{"compound": "B1 lithium chloride (001)", "system": "12.7 Å thick", "method": "revTPSS", "ionisation energy [eV]": 7.11}